{"formula": "ZrTiPd", "sg": "No. 129", "case": "biaxially strained by +0.8% in the (001) plane", "xc": "HSE06", "average DOS within approximately ±0.2 eV of the Fermi level [states/eV per atom]": 0.549, "total energy per atom referenced to zero strain [meV per atom]": 0.942, "mean in-plane normal stress in the tension-positive convention [GPa]": 1.115}
{"formula": "Ag2HgGeS3Te", "sg": "No. 8", "case": "biaxially strained by +3% in the (001) plane", "xc": "PBEsol", "atomic volume [Å3/atom]": 24.6}
{"formula": "Ti6Ga2C", "sg": "No. 123", "xc": "HSE06", "min. optical phonon freq. at Γ (imag. as negative) [cm⁻¹]": 141.3}
{"formula": "dicobalt carbide", "sg": "No. 58", "xc": "r2SCAN", "remark": "without LO-TO splitting", "top zone-centre optical mode [cm⁻¹]": 686}
{"formula": "Ba2CuIrGe6", "sg": "No. 38", "xc": "PBEsol", "E_f [eV atom⁻¹]": -0.50}
{"formula": "sodium lutetium sulfide", "sg": "No. 166", "xc": "PBEsol", "average electronic part of the relative permittivity": 5.506, "direction-averaged n(0)": 2.346, "ne − no": -0.344}
{"formula": "barium sulfite", "sg": "No. 11", "xc": "PBEsol", "bulk elastic modulus [GPa]": 55}
{"formula": "Al4AsP3", "sg": "No. 25", "xc": "MACE-MPA-0 (machine-learned potential)", "elastic Debye temperature θD [K]": 479.1}